First-principles data

r²SCAN run on Li4FeH6 (Im-3m) finished: theoretical band gap = 2.08 eV
r²SCAN run on RhCu6Au (P4/mmm) finished: theoretical band gap = 0.00 eV
HSE06 run on CaCdSi2O6 (P-1) finished: theoretical band gap = 5.32 eV
HSE06 run on CsSmHgTe3 (Cmcm) (remark: 4f levels left out) finished: theoretical band gap = 1.71 eV